DFT results

Zn<sub>2</sub>(O<sub>2</sub>)F<sub>4</sub> (No. 12); r2SCAN+rVV10 shifted to the HSE06 gap; static index of refraction (electronic only) 1.40; electronic dielectric constant 1.97; optical constant n at 589 nm 1.41; optical anisotropy Δn in the long-wavelength limit 0.117; birefringence at a wavelength of 589 nm 0.122; Abbe number 70
SnI<sub>2</sub> (No. 12); r2SCAN+rVV10 shifted to the HSE06 gap; static index of refraction (electronic only) 2.74; electronic dielectric constant 7.52; optical constant n at 589 nm 3.12; optical anisotropy Δn in the long-wavelength limit 0.113; birefringence at a wavelength of 589 nm 0.199; optical absorption edge at 1 μm⁻¹ (direct transitions only) 2.41 eV